First-principles data

transition-state theory on r2SCAN+rVV10 predicts that the reaction [C2H3O2]* + WCl5 → Cl* + [C2H3O2]WCl4 at a full inhibitor layer of acetic acid (bound by AcOH + OH* → C2H3O2* + H2O; 3.4 per nm²) on amorphous SiO2 with 4.1×10¹⁴ OH/cm² (in-plane cell area 1.45 nm², pressure of the gas 10 Pa) (remark: not checked against measurements; one patch of a glass that a learned potential made; the slab has a lower form; with estimated vibrations) has a kB T² d ln k_des/dT for the gaseous product at 400 °C of 0.74 eV, a log10 of the prefactor of desorption of the gaseous product in s⁻¹ at 400 °C of 18.1 and a base-10 logarithm of the product desorption rate constant in s⁻¹ at 400 °C of 12.5.